Relaxed structures from a DFT study of these cases:
- a Ga dangling bond (backed by three N) with Ge in place of the Ga near the interface of Si3N4 on the polar faces of GaN
- a Ga dangling bond (backed by three N) near the interface of Si3N4 on the polar faces of GaN

They can include metastable forms and reference structures, such as a clean host or a free molecule. Learned potentials proposed many of the starting structures, and made any amorphous part.

A periodic cell (Ga74GeH20N146Si50, charge -2), relaxed in r2SCAN:
291
Lattice="11.4786 0 0 -0.4415 11.4701 0 -0.2932 -0.2245 23.9293" pbc="T T T"
H 7.244 10.299 0.015
N 10.167 1.224 0.422
N 0.039 6.633 0.524
N 9.18 4.405 0.67
N 1.688 0.43 0.823
N 6.99 1.963 0.775
N 3.835 2.713 0.83
N 0.76 3.566 0.826
N 6.133 4.976 0.757
N 3.061 5.776 0.845
N 2.169 8.857 0.823
N 10.54 9.634 0.773
N 4.301 11.089 0.774
N 8.303 7.357 0.917
N 5.264 8.077 0.884
N 7.417 10.403 1.003
Ga 8.736 2.493 1.254
Ga 10.138 7.838 1.347
Ga 9.236 10.973 1.317
Ga 0.401 1.674 1.355
Ga 5.693 3.166 1.411
Ga 10.946 4.877 1.418
Ga 4.752 6.26 1.415
Ga 1.786 7.028 1.361
Ga 0.841 10.183 1.385
Ga 6.532 0.276 1.451
Ga 3.37 0.9 1.457
Ga 2.582 4.09 1.462
Ga 7.849 5.562 1.459
Ga 3.917 9.336 1.492
Ga 6.998 8.614 1.56
N 0.358 1.742 3.329
N 8.793 2.508 3.264
N 10.967 4.833 3.336
N 1.695 7.091 3.343
N 10.108 7.85 3.306
N 9.221 10.94 3.292
N 6.534 0.2 3.399
N 3.475 0.95 3.401
N 5.654 3.261 3.365
N 2.571 4.005 3.401
N 7.875 5.553 3.375
N 4.815 6.318 3.381
N 3.911 9.367 3.408
N 0.816 10.125 3.356
N 7.001 8.616 3.46
Ga 1.682 0.452 3.992
Ga 10.09 1.241 3.988
Ga 7.016 1.999 3.971
Ga 3.901 2.737 4.031
Ga 0.802 3.511 3.999
Ga 9.211 4.268 3.987
Ga 6.105 5.031 4.023
Ga 3.024 5.809 3.989
Ga -0.051 6.603 4.014
Ga 8.354 7.339 4.019
Ga 2.122 8.863 4.022
Ga 10.531 9.65 3.98
Ga 7.461 10.431 4.013
Ga 5.23 8.085 4.06
Ga 4.345 11.16 4.059
N 7.012 1.992 5.941
N 9.219 4.277 5.94
N 10.534 9.652 5.943
N 1.693 0.461 5.961
N 10.097 1.228 5.953
N 3.907 2.747 5.982
N 0.815 3.514 5.954
N 6.118 5.037 5.965
N 3.026 5.808 5.952
N -0.06 6.585 5.961
N 8.345 7.347 5.96
N 5.23 8.1 5.994
N 2.134 8.879 5.972
N 7.459 10.418 5.965
N 4.345 11.165 6.003
Ga 6.564 0.213 6.607
Ga 3.447 0.97 6.63
Ga 0.382 1.735 6.622
Ga 8.771 2.494 6.596
Ga 5.678 3.248 6.6
Ga 2.58 4.027 6.606
Ga 10.984 4.792 6.594
Ga 7.89 5.556 6.57
Ga 4.788 6.305 6.605
Ga 1.714 7.09 6.597
Ga 10.107 7.88 6.602
Ga 7.009 8.629 6.582
Ga 3.897 9.376 6.617
Ga 0.814 10.159 6.63
Ga 9.222 10.92 6.618
N 7.884 5.571 8.511
N 1.721 7.098 8.543
N 7.002 8.635 8.529
N 6.55 0.201 8.573
N 3.444 0.977 8.593
N 0.395 1.737 8.592
N 8.771 2.499 8.558
N 5.673 3.244 8.556
N 2.583 4.025 8.57
N 10.998 4.796 8.551
N 4.792 6.299 8.556
N 10.113 7.908 8.555
N 3.895 9.366 8.561
N 0.825 10.166 8.609
N 9.224 10.924 8.587
Ga 9.211 4.306 9.133
Ga -0.05 6.606 9.141
Ga 8.341 7.361 9.125
Ga 5.24 8.093 9.147
Ga 10.114 1.239 9.22
Ga 7.002 1.984 9.196
Ga 3.905 2.759 9.223
Ga 0.835 3.51 9.246
Ga 6.133 5.027 9.161
Ga 3.016 5.808 9.201
Ga 2.135 8.871 9.229
Ga 7.453 10.406 9.192
Ga 4.321 11.151 9.179
Ga 1.697 0.467 9.305
Ga 10.553 9.683 9.288
N 8.351 7.382 11.046
N 9.205 4.345 11.065
N 6.149 4.997 11.114
N -0.052 6.634 11.067
N 5.252 8.059 11.089
N 4.274 11.106 11.126
N 10.132 1.262 11.178
N 7.01 1.962 11.172
N 3.911 2.768 11.191
N 0.83 3.505 11.239
N 3.007 5.807 11.153
N 2.149 8.847 11.194
N 7.449 10.405 11.165
N 1.698 0.479 11.319
N 10.568 9.743 11.329
Ga 10.971 4.865 11.65
Ga 6.489 0.154 11.716
Ga 8.791 2.566 11.706
Ga 7.878 5.629 11.716
Ga 4.801 6.259 11.704
Ga 10.1 7.904 11.731
Ga 7.009 8.599 11.708
Ga 5.69 3.233 11.785
Ga 1.679 7.06 11.818
Ga 3.935 9.291 11.759
Ga 3.505 0.983 11.854
Ga 2.602 4.056 11.922
Ga 9.152 11.002 11.881
Ga 0.926 10.117 12.023
Ge 0.356 1.741 12.152
N 6.091 -0.061 13.54
H 3.967 1.199 13.513
N 8.932 2.952 13.565
N 10.794 5.196 13.592
N 8.081 5.777 13.641
N 5.003 6.105 13.606
N 10 7.816 13.636
N 6.984 8.277 13.602
N 1.404 7.122 13.75
N 2.947 4.266 13.802
N 4.06 8.673 13.762
N 5.58 3.16 13.854
N 8.999 0.005 13.968
H -0.016 4.531 14.006
N 1.584 9.807 13.981
H 6.548 3.385 14.108
Si 9.146 4.572 14.084
Si 8.402 7.418 14.15
H 4.266 9.614 14.133
Si 5.496 7.607 14.198
Si 4.558 4.643 14.345
Si -0.217 6.832 14.264
H 0.434 2.657 14.412
Si 5.484 1.289 14.501
Si 2.388 8.327 14.491
H 9.299 10.972 14.501
Si 6.931 11.182 14.63
Si 8.788 1.712 14.722
N 0.543 3.37 15.149
N 7.192 1.375 15.256
Si 2.168 3.883 15.26
Si 0.891 10.585 15.258
N 1.501 0.795 15.495
N 10.666 10.624 15.682
N 3.358 2.712 15.844
N 9.201 4.326 15.753
N 4.619 0.41 15.907
N 10.068 1.824 15.916
N 5.694 7.633 15.913
N 8.47 7.858 15.86
N 6.574 10.164 15.933
N -0.387 6.781 16.017
N 4.704 4.813 16.082
Si 10.605 3.443 16.166
N 2.8 8.024 16.184
Si -0.124 0.793 16.267
Si 3.003 1.151 16.279
H 9.06 5.12 16.363
N 1.948 5.233 16.395
Si 7.035 8.581 16.44
Si 9.806 7.579 16.897
Si 4.375 7.909 16.907
N 1.292 10.028 16.908
Si 5.254 10.847 16.916
H 6.39 2.014 17.024
Si 4.533 3.318 16.966
Si 0.497 5.736 17.148
Si 3.446 5.373 17.195
Si -0.363 10.192 17.303
N 4.248 9.553 17.546
N 11.07 4.194 17.607
Si 2.51 9.153 17.605
N 5.687 2.332 17.701
H 6.812 6.037 17.83
N 2.573 1.338 17.925
N 10.308 8.906 17.943
N -0.154 0.31 17.996
N 9.397 6.427 18.087
N 4.064 6.674 18.1
N 6.852 0.105 18.169
N 3.496 3.981 18.189
N 7.088 8.754 18.154
H 2.026 0.601 18.342
H 8.742 2.127 18.623
N 0.606 6.731 18.584
Si 7.925 5.982 18.79
Si 2.666 2.717 18.929
Si 7.369 10.348 18.877
Si 10.056 3.874 19.043
Si 5.913 1.262 19.139
N 9.632 2.194 19.112
N 8.35 4.414 19.325
N 2.104 8.834 19.336
Si 10.358 0.677 19.414
Si 10.567 6.5 19.371
N 8.976 10.661 19.499
Si 10.108 9.286 19.645
Si 6.501 8.113 19.719
Si 4.277 6.26 19.822
N 4.973 -0.075 19.942
Si 1.605 7.252 19.938
N 1.291 3.016 19.952
N 3.806 2.289 20.115
N 10.924 4.963 20.067
N 5.426 4.887 20.154
N 7.497 6.848 20.243
N 2.566 5.843 20.266
N 9.897 7.76 20.314
N 4.894 7.908 20.27
N 6.635 9.743 20.313
N 6.395 2.463 20.353
Si 7.113 4.025 20.43
N 2.14 0.307 20.503
Si 1.119 4.638 20.608
N -0.03 9.879 20.597
Si 1.716 10.052 20.582
Si 4.892 3.355 20.748
Si 3.773 0.729 20.791
Si 4.778 9.729 20.8
Si 1.126 1.588 21.046
N 10.987 0.928 21.116
H -0.388 10.698 21.107
N 0.707 7.354 21.546
Si 8.694 7.36 21.47
H 0.169 8.22 21.512
N 3.136 9.868 21.67
Si 7.257 10.09 21.914
N 8.359 0.279 22.134
N 7.363 4.291 22.162
N 0.771 4.819 22.311
N 9.546 6.017 22.35
N 8.201 8.739 22.305
N 4.516 3.627 22.403
N 5.525 10.141 22.395
H 7.567 0.813 22.514
N 4.076 0.931 22.464
Si 9.809 1.244 22.502
N 1.674 2.295 22.523
N 10.121 3.026 22.503
H 5.496 6.103 22.548
Si -0.161 6.232 22.649
Si 8.969 4.386 22.832
Si 5.787 4.71 22.943
Si 3.426 2.398 23.044
Si 0.376 3.343 23.039
Si 4.048 10.821 22.961
H 1.933 8.633 23.731
H 10.184 9.399 23.68
H 7.952 7.286 23.836
H 5.009 7.906 23.794

A periodic cell (Ga74GeH20N146Si50, charge -1, net moment 1 μB), relaxed in r2SCAN:
291
Lattice="11.4786 0 0 -0.4415 11.4701 0 -0.2932 -0.2245 23.9293" pbc="T T T"
H 7.247 10.302 0.019
N 10.165 1.228 0.433
N 0.038 6.631 0.533
N 9.183 4.405 0.678
N 1.689 0.431 0.832
N 6.993 1.964 0.785
N 3.839 2.714 0.835
N 0.763 3.566 0.831
N 6.134 4.978 0.76
N 2.17 8.857 0.828
N 10.542 9.635 0.778
N 4.304 11.09 0.778
N 3.061 5.777 0.854
N 8.306 7.357 0.922
N 5.267 8.078 0.89
N 7.419 10.404 1.008
Ga 8.738 2.496 1.253
Ga 10.139 7.84 1.348
Ga 9.236 10.973 1.318
Ga 0.404 1.677 1.358
Ga 5.695 3.169 1.41
Ga 10.95 4.876 1.419
Ga 4.754 6.261 1.415
Ga 1.787 7.029 1.364
Ga 0.843 10.183 1.387
Ga 6.532 0.275 1.45
Ga 3.373 0.901 1.457
Ga 2.585 4.088 1.464
Ga 7.849 5.562 1.459
Ga 3.919 9.338 1.493
Ga 7 8.615 1.56
N 0.359 1.742 3.333
N 8.797 2.507 3.267
N 10.97 4.834 3.337
N 1.697 7.091 3.347
N 10.109 7.85 3.309
N 9.223 10.94 3.295
N 6.536 0.2 3.401
N 3.477 0.95 3.404
N 5.657 3.261 3.368
N 2.574 4.005 3.404
N 7.877 5.552 3.378
N 4.817 6.318 3.383
N 3.912 9.367 3.411
N 0.818 10.125 3.359
N 7.004 8.616 3.463
Ga 1.684 0.452 3.99
Ga 10.093 1.24 3.99
Ga 7.017 1.999 3.967
Ga 3.904 2.736 4.03
Ga 0.805 3.511 3.998
Ga 9.213 4.269 3.985
Ga 6.106 5.031 4.022
Ga 3.027 5.809 3.987
Ga -0.049 6.603 4.015
Ga 8.355 7.338 4.018
Ga 2.124 8.864 4.023
Ga 10.533 9.65 3.98
Ga 7.461 10.431 4.011
Ga 5.232 8.085 4.06
Ga 4.347 11.16 4.059
N 7.013 1.991 5.938
N 9.22 4.276 5.938
N 10.534 9.652 5.942
N 1.694 0.46 5.96
N 10.098 1.227 5.954
N 3.908 2.746 5.981
N 0.816 3.514 5.953
N 6.119 5.036 5.965
N 3.027 5.809 5.95
N -0.06 6.585 5.962
N 8.347 7.347 5.959
N 5.231 8.1 5.994
N 2.134 8.88 5.973
N 7.46 10.418 5.964
N 4.347 11.164 6.003
Ga 6.565 0.212 6.605
Ga 3.448 0.969 6.628
Ga 0.384 1.734 6.621
Ga 8.772 2.493 6.594
Ga 5.679 3.247 6.597
Ga 2.581 4.027 6.603
Ga 10.985 4.791 6.593
Ga 7.89 5.556 6.567
Ga 4.789 6.304 6.603
Ga 1.716 7.09 6.596
Ga 10.108 7.88 6.602
Ga 7.01 8.629 6.58
Ga 3.898 9.375 6.615
Ga 0.814 10.158 6.628
Ga 9.223 10.918 6.618
N 10.999 4.794 8.547
N 7.886 5.569 8.507
N 1.722 7.096 8.54
N 7.003 8.633 8.526
N 6.551 0.199 8.569
N 3.445 0.974 8.588
N 0.397 1.734 8.589
N 8.772 2.497 8.553
N 5.675 3.241 8.552
N 2.583 4.023 8.564
N 4.793 6.295 8.552
N 10.115 7.908 8.554
N 3.896 9.363 8.558
N 0.824 10.163 8.605
N 9.225 10.922 8.584
Ga 9.212 4.304 9.132
Ga -0.049 6.604 9.14
Ga 8.341 7.359 9.123
Ga 5.24 8.09 9.144
Ga 10.114 1.238 9.218
Ga 7.004 1.982 9.193
Ga 3.904 2.757 9.22
Ga 0.837 3.509 9.244
Ga 6.134 5.024 9.159
Ga 3.017 5.806 9.2
Ga 2.137 8.868 9.227
Ga 7.453 10.405 9.191
Ga 4.32 11.149 9.178
Ga 1.7 0.464 9.301
Ga 10.553 9.682 9.287
N 8.351 7.381 11.041
N 9.206 4.343 11.06
N 6.149 4.992 11.112
N 3.008 5.806 11.149
N -0.052 6.633 11.063
N 5.252 8.055 11.084
N 4.274 11.103 11.121
N 10.132 1.26 11.173
N 7.01 1.961 11.166
N 3.909 2.765 11.181
N 0.83 3.503 11.235
N 2.149 8.845 11.189
N 7.446 10.404 11.163
N 1.698 0.472 11.303
N 10.565 9.742 11.326
Ga 6.485 0.155 11.714
Ga 8.792 2.565 11.704
Ga 10.971 4.863 11.651
Ga 7.878 5.627 11.716
Ga 4.802 6.256 11.704
Ga 10.099 7.899 11.732
Ga 7.008 8.595 11.706
Ga 5.685 3.226 11.779
Ga 1.679 7.058 11.817
Ga 3.936 9.288 11.756
Ga 3.501 0.98 11.863
Ga 2.604 4.054 11.921
Ga 9.148 11.003 11.878
Ga 0.928 10.114 12.02
Ge 0.363 1.734 12.143
N 6.097 -0.037 13.542
H 3.874 1.16 13.471
N 8.936 2.95 13.56
N 10.795 5.196 13.588
N 8.083 5.776 13.637
N 5.01 6.1 13.603
N 10 7.816 13.633
N 6.985 8.278 13.598
N 1.404 7.122 13.744
N 2.949 4.268 13.798
N 4.061 8.674 13.753
N 5.577 3.139 13.86
N 9.012 -0.004 13.951
H -0.014 4.53 14.006
N 1.578 9.809 13.97
H 6.547 3.374 14.1
Si 9.149 4.571 14.083
Si 8.403 7.417 14.149
H 4.266 9.613 14.13
Si 5.497 7.604 14.196
Si 4.557 4.642 14.349
Si -0.216 6.832 14.265
H 0.441 2.654 14.419
Si 5.541 1.304 14.537
Si 2.387 8.329 14.486
H 9.311 10.966 14.493
Si 6.945 11.172 14.623
Si 8.809 1.71 14.717
N 0.546 3.375 15.146
N 7.22 1.369 15.266
Si 2.169 3.888 15.26
Si 0.891 10.587 15.254
N 1.507 0.797 15.494
N 10.666 10.628 15.68
N 3.361 2.719 15.843
N 9.203 4.324 15.751
N 4.635 0.429 15.901
N 10.079 1.825 15.912
N 5.694 7.636 15.909
N 8.47 7.856 15.858
N 6.581 10.163 15.929
N -0.387 6.781 16.016
N 4.706 4.817 16.083
Si 10.609 3.445 16.168
N 2.802 8.028 16.176
Si -0.116 0.794 16.272
Si 3.008 1.158 16.275
H 9.055 5.115 16.363
N 1.949 5.237 16.393
Si 7.037 8.579 16.441
Si 9.807 7.578 16.898
Si 4.375 7.913 16.904
N 1.291 10.026 16.9
Si 5.262 10.851 16.916
H 6.405 2.031 17.042
Si 4.534 3.323 16.971
Si 0.499 5.739 17.15
Si 3.446 5.377 17.197
Si -0.363 10.191 17.301
N 4.248 9.561 17.536
N 11.073 4.195 17.608
Si 2.51 9.156 17.603
N 5.689 2.339 17.708
H 6.813 6.036 17.833
N 2.582 1.339 17.923
N 10.307 8.906 17.942
N -0.15 0.309 17.999
N 9.398 6.426 18.087
N 4.064 6.68 18.099
N 6.853 0.107 18.17
N 3.495 3.985 18.191
N 7.088 8.755 18.154
H 2.039 0.599 18.341
H 8.74 2.127 18.643
N 0.607 6.734 18.586
Si 7.927 5.981 18.792
Si 2.668 2.717 18.931
Si 7.371 10.349 18.879
Si 10.06 3.874 19.046
Si 5.913 1.263 19.144
N 9.638 2.194 19.117
N 8.353 4.414 19.33
N 2.106 8.837 19.336
Si 10.361 0.676 19.417
Si 10.568 6.501 19.371
N 8.978 10.661 19.502
Si 10.11 9.286 19.645
Si 6.503 8.114 19.72
Si 4.278 6.263 19.822
N 4.976 -0.076 19.947
Si 1.607 7.255 19.94
N 1.295 3.016 19.958
N 3.811 2.289 20.116
N 10.927 4.964 20.07
N 5.428 4.889 20.159
N 7.499 6.849 20.245
N 2.567 5.846 20.269
N 9.9 7.76 20.316
N 4.895 7.911 20.27
N 6.639 9.744 20.316
N 6.399 2.463 20.36
Si 7.116 4.026 20.433
N 2.142 0.308 20.505
Si 1.123 4.641 20.61
N -0.028 9.88 20.598
Si 1.718 10.053 20.584
Si 3.775 0.73 20.794
Si 4.895 3.357 20.75
Si 4.78 9.728 20.802
N 10.989 0.927 21.126
Si 1.129 1.588 21.051
H -0.387 10.696 21.111
Si 8.696 7.361 21.471
H 0.168 8.222 21.516
N 0.707 7.357 21.554
N 3.138 9.868 21.674
Si 7.26 10.088 21.916
N 8.363 0.278 22.142
N 7.364 4.292 22.168
N 0.774 4.821 22.316
N 8.205 8.738 22.313
N 4.518 3.628 22.407
N 9.549 6.018 22.356
N 5.528 10.14 22.401
H 7.567 0.814 22.51
N 4.078 0.932 22.468
Si 9.807 1.248 22.502
N 1.676 2.294 22.531
N 10.122 3.027 22.512
H 5.497 6.108 22.555
Si -0.159 6.232 22.65
Si 8.97 4.388 22.835
Si 5.788 4.713 22.943
Si 3.428 2.399 23.046
Si 0.38 3.345 23.042
Si 4.051 10.821 22.961
H 1.935 8.633 23.735
H 10.182 9.398 23.686
H 7.956 7.287 23.841
H 5.012 7.909 23.799

A periodic cell (Ga74GeH20N146Si50), relaxed in r2SCAN:
291
Lattice="11.4786 0 0 -0.4415 11.4701 0 -0.2932 -0.2245 23.9293" pbc="T T T"
H 7.246 10.304 0.023
N 10.16 1.231 0.445
N 0.033 6.63 0.544
N 9.183 4.405 0.686
N 1.686 0.433 0.841
N 6.993 1.966 0.797
N 3.839 2.714 0.839
N 0.762 3.567 0.836
N 6.131 4.981 0.764
N 2.168 8.858 0.831
N 10.539 9.636 0.783
N 4.303 11.092 0.782
N 3.058 5.778 0.863
N 8.304 7.357 0.928
N 5.266 8.08 0.895
N 7.418 10.405 1.012
Ga 8.738 2.499 1.252
Ga 10.135 7.841 1.349
Ga 9.233 10.973 1.318
Ga 6.529 0.275 1.449
Ga 0.403 1.68 1.359
Ga 5.692 3.172 1.409
Ga 10.95 4.875 1.419
Ga 4.753 6.263 1.414
Ga 1.784 7.03 1.365
Ga 0.842 10.184 1.387
Ga 3.373 0.902 1.455
Ga 2.584 4.087 1.464
Ga 7.846 5.561 1.46
Ga 3.917 9.339 1.494
Ga 6.999 8.616 1.56
N 0.357 1.743 3.336
N 8.797 2.506 3.269
N 10.968 4.835 3.339
N 10.107 7.849 3.311
N 9.221 10.94 3.298
N 6.534 0.199 3.403
N 3.475 0.95 3.405
N 5.656 3.262 3.37
N 2.572 4.005 3.406
N 7.876 5.552 3.38
N 4.816 6.319 3.384
N 1.694 7.092 3.351
N 3.91 9.367 3.413
N 0.815 10.125 3.361
N 7.003 8.615 3.465
Ga 1.683 0.452 3.987
Ga 10.092 1.239 3.991
Ga 7.014 1.998 3.962
Ga 3.902 2.736 4.029
Ga 0.804 3.512 3.996
Ga 9.211 4.269 3.983
Ga 6.103 5.032 4.021
Ga 3.025 5.809 3.983
Ga -0.051 6.604 4.016
Ga 8.353 7.337 4.017
Ga 2.122 8.864 4.023
Ga 10.532 9.65 3.978
Ga 7.458 10.43 4.009
Ga 5.23 8.085 4.059
Ga 4.345 11.16 4.058
N 7.011 1.99 5.934
N 9.216 4.276 5.935
N 3.023 5.809 5.948
N 10.53 9.652 5.939
N 1.689 0.46 5.959
N 10.094 1.226 5.954
N 3.904 2.745 5.979
N 0.811 3.514 5.951
N 6.116 5.035 5.963
N -0.065 6.586 5.963
N 8.345 7.347 5.959
N 5.228 8.099 5.993
N 2.13 8.88 5.972
N 7.457 10.418 5.962
N 4.344 11.163 6.002
Ga 6.561 0.212 6.601
Ga 3.445 0.969 6.625
Ga 0.381 1.735 6.618
Ga 8.768 2.493 6.592
Ga 5.676 3.246 6.594
Ga 2.578 4.027 6.6
Ga 10.982 4.791 6.591
Ga 7.886 5.555 6.564
Ga 4.785 6.303 6.601
Ga 1.714 7.089 6.594
Ga 10.105 7.881 6.603
Ga 7.006 8.628 6.578
Ga 3.895 9.374 6.614
Ga 0.81 10.157 6.625
Ga 9.219 10.917 6.616
N 8.769 2.496 8.548
N 5.672 3.239 8.545
N 10.995 4.792 8.542
N 7.883 5.568 8.502
N 4.79 6.293 8.548
N 1.719 7.094 8.537
N 7 8.632 8.522
N 6.548 0.198 8.564
N 3.442 0.972 8.582
N 0.393 1.733 8.583
N 2.58 4.022 8.558
N 10.112 7.908 8.553
N 3.893 9.361 8.553
N 0.818 10.159 8.599
N 9.221 10.92 8.581
Ga 9.209 4.304 9.13
Ga -0.051 6.601 9.138
Ga 8.337 7.358 9.122
Ga 5.236 8.087 9.142
Ga 10.11 1.236 9.214
Ga 7 1.981 9.19
Ga 3.901 2.755 9.217
Ga 0.835 3.508 9.241
Ga 6.131 5.021 9.157
Ga 3.014 5.803 9.198
Ga 2.134 8.867 9.224
Ga 7.448 10.404 9.19
Ga 4.316 11.147 9.177
Ga 1.696 0.46 9.295
Ga 10.549 9.683 9.287
N 8.346 7.379 11.037
N 9.202 4.342 11.054
N 6.145 4.988 11.108
N 3.005 5.803 11.144
N -0.056 6.631 11.058
N 5.247 8.053 11.078
N 4.271 11.101 11.114
N 10.125 1.258 11.166
N 7.006 1.961 11.158
N 3.903 2.76 11.172
N 0.826 3.501 11.229
N 2.144 8.843 11.182
N 7.438 10.403 11.159
N 1.686 0.465 11.284
N 10.556 9.741 11.321
Ga 6.477 0.158 11.715
Ga 8.788 2.565 11.7
Ga 10.968 4.861 11.652
Ga 7.874 5.625 11.716
Ga 4.798 6.253 11.704
Ga 10.094 7.895 11.733
Ga 7.002 8.592 11.704
Ga 5.677 3.219 11.776
Ga 1.676 7.055 11.816
Ga 3.932 9.287 11.753
Ga 3.487 0.974 11.867
Ga 2.603 4.05 11.921
Ga 9.138 11.005 11.875
Ga 0.925 10.11 12.016
Ge 0.361 1.728 12.132
H 3.778 1.125 13.449
N 6.099 -0.016 13.544
N 8.938 2.949 13.553
N 10.795 5.195 13.585
N 8.082 5.775 13.633
N 5.011 6.099 13.6
N 9.998 7.817 13.63
N 6.984 8.28 13.593
N 1.402 7.122 13.739
N 4.058 8.677 13.744
N 2.949 4.27 13.795
N 9.023 -0.012 13.934
N 5.578 3.13 13.862
H -0.016 4.529 14.005
N 1.567 9.809 13.958
H 6.549 3.376 14.09
Si 9.149 4.571 14.082
Si 8.401 7.417 14.149
H 4.263 9.614 14.127
Si 5.496 7.606 14.194
Si -0.218 6.831 14.264
H 0.445 2.651 14.425
Si 4.555 4.643 14.352
Si 2.383 8.33 14.481
H 9.319 10.961 14.485
Si 5.586 1.317 14.568
Si 6.955 11.164 14.616
Si 8.826 1.708 14.711
N 0.547 3.379 15.143
Si 0.889 10.589 15.25
N 7.246 1.364 15.275
Si 2.17 3.892 15.26
N 1.511 0.798 15.493
N 9.204 4.322 15.748
N 10.665 10.632 15.677
N 3.363 2.725 15.842
N 4.648 0.443 15.9
N 10.088 1.825 15.907
N 5.692 7.639 15.906
N 8.469 7.853 15.856
N 6.586 10.164 15.926
N -0.388 6.781 16.014
N 4.707 4.821 16.084
Si 10.612 3.448 16.168
N 2.801 8.033 16.169
Si -0.109 0.795 16.276
Si 3.012 1.164 16.273
H 9.049 5.11 16.362
N 1.949 5.241 16.391
Si 7.037 8.579 16.442
Si 9.805 7.577 16.898
Si 4.373 7.916 16.901
N 1.288 10.023 16.894
Si 5.267 10.854 16.917
Si 4.534 3.328 16.976
H 6.418 2.047 17.06
Si 3.444 5.381 17.198
Si 0.499 5.741 17.151
Si -0.365 10.189 17.298
N 4.246 9.566 17.53
N 11.073 4.196 17.61
Si 2.509 9.159 17.601
N 5.691 2.347 17.716
H 6.81 6.036 17.838
N 2.586 1.34 17.922
N 10.304 8.906 17.941
N -0.148 0.307 18.001
N 9.397 6.425 18.087
N 4.061 6.685 18.099
N 6.852 0.109 18.172
N 3.492 3.989 18.193
N 7.086 8.757 18.154
H 2.044 0.598 18.338
N 0.605 6.736 18.587
H 8.741 2.127 18.651
Si 7.926 5.981 18.795
Si 2.668 2.719 18.933
Si 7.371 10.35 18.881
Si 10.061 3.875 19.049
Si 5.912 1.264 19.15
N 9.641 2.194 19.12
N 8.354 4.415 19.334
N 2.105 8.84 19.336
Si 10.361 0.675 19.419
Si 10.566 6.501 19.372
N 8.978 10.661 19.504
Si 10.11 9.286 19.645
Si 6.502 8.115 19.721
Si 4.276 6.265 19.823
Si 1.605 7.257 19.941
N 4.976 -0.076 19.952
N 1.296 3.016 19.964
N 3.811 2.289 20.118
N 10.927 4.965 20.074
N 5.427 4.891 20.165
N 7.499 6.85 20.248
N 2.565 5.849 20.272
N 9.9 7.76 20.318
N 4.894 7.913 20.272
N 6.639 9.744 20.319
N 6.399 2.463 20.367
Si 7.115 4.026 20.436
N 2.141 0.31 20.509
Si 1.123 4.643 20.612
N -0.029 9.88 20.599
Si 1.717 10.054 20.585
Si 3.775 0.731 20.796
Si 4.894 3.358 20.753
Si 4.78 9.727 20.805
N 10.987 0.928 21.136
Si 1.129 1.589 21.055
H -0.389 10.693 21.115
Si 8.695 7.363 21.472
H 0.164 8.224 21.521
N 0.705 7.36 21.562
N 3.137 9.868 21.679
Si 7.26 10.086 21.919
N 8.363 0.277 22.149
N 7.363 4.294 22.174
N 0.773 4.823 22.322
N 8.206 8.738 22.322
N 4.516 3.63 22.412
N 9.547 6.019 22.364
N 5.529 10.138 22.407
H 7.563 0.816 22.502
N 4.077 0.932 22.473
Si 9.803 1.253 22.501
N 1.674 2.294 22.538
N 10.12 3.028 22.521
H 5.495 6.114 22.562
Si -0.162 6.232 22.65
Si 8.969 4.39 22.838
Si 5.786 4.717 22.942
Si 3.428 2.4 23.047
Si 0.38 3.346 23.044
Si 4.051 10.821 22.961
H 1.933 8.632 23.739
H 10.175 9.396 23.691
H 7.957 7.288 23.846
H 5.011 7.912 23.804
